When Co1 In2 Sn1 (space group P3m1) is calculated with DFT (PBE), the density of states within about 0.2 eV of the Fermi energy is 0.778 states/eV per atom, the degree of spin polarisation around EF is -23.23 % and the maximum atom-resolved spin moment is 0.839 μB.
We ran PET-OMat-S (machine-learned potential) on Y2O3 (space group P-4m2) and found that its GH is 57.15 GPa, its aggregate Young's modulus Y (VRH) is 146.0 GPa, its c11 is 181.0 GPa, its c12 is 99.60 GPa, its c13 is 50.60 GPa and its c33 is 219.1 GPa. In the lab, Y2O3 (Ia-3) shows a shear modulus of 67 GPa. In the lab, Y2O3 (bixbyite, Ia-3) shows a Young's modulus of 175 GPa.